First-principles data

When Cu on La's site in hexagonal La2O3 [P-3m1] (net spin 2 μB at charge +2 and 1 μB at charge +1) is calculated with DD-r²SCAN + one-dimensional multiphonon theory with HSE06 coupling (remark: it has rearranged away from the named sites; the same atoms are lower as another defect; the host also self-traps holes; from an extrapolated curve; such values missed their lab check badly, and real capture can be far faster), the hole-capture cross section of the +1 charge state at 300 K, direct multiphonon process is 7.8e-17 cm². We ran HSE06 + one-dimensional multiphonon theory on H_i–Sc_Hf in ordered Hf0.5Zr0.5O2 [Pc] (net spin 1 μB at charge +1 and 0 μB at charge 0, in a metastable form at charge +1) (remark: the host also self-traps holes; such values missed their lab check badly, and real capture can be far faster) and found that its hole-capture cross section of the 0 charge state at 300 K, direct multiphonon process is 1.3e-15 cm², its hole-capture cross section of the 0 charge state at 150 K, direct multiphonon process is 7.3e-16 cm², its hole-capture cross section of the 0 charge state at 450 K, direct multiphonon process is 1.9e-15 cm², its hole trapping coefficient at 300 K via direct multiphonon emission, trap charge state 0 prior to capture is 9.8e-09 cm³/s and its local Arrhenius activation energy of the cross-section for capturing a hole at charge 0, near 300 K is 0.03 eV. We ran HSE06 + one-dimensional multiphonon theory on Ge on Si's site next to interstitial F in diamond cubic Si [Fd-3m] (net spin 1 μB at charge 0 and 0 μB at charge -1, in a metastable form at charge 0) (remark: one charge is never the lowest (negative U); the pair isn't bound at some charges; from an extrapolated curve; near or past the s-wave limit, so it only shows fast capture; such values missed their lab check badly, and real capture can be far faster) and found that its hole-capture cross section of the -1 charge state at 300 K, direct multiphonon process is 2.1e-13 cm², its hole-capture cross section of the -1 charge state at 150 K, direct multiphonon process is 3.2e-13 cm², its hole-capture cross section of the -1 charge state at 450 K, direct multiphonon process is 1.5e-13 cm², its hole trapping coefficient at 300 K via direct multiphonon emission, trap charge state -1 prior to capture is 3.3e-06 cm³/s and its local Arrhenius activation energy of the cross-section for capturing a hole at charge -1, near 300 K is -0.02 eV. We ran r²SCAN + one-dimensional multiphonon theory with HSE06 coupling on Cu on Si's site in 3C-SiC [F-43m] (net spin 3 μB at charge 0 and 2 μB at charge -1) (remark: the spin is unsure; from an extrapolated curve; other routes probably dominate; such values missed their lab check badly, and real capture can be far faster) and found that its electron capture cross section by direct multiphonon emission at 300 K for the defect in charge state 0 is 5.4e-17 cm².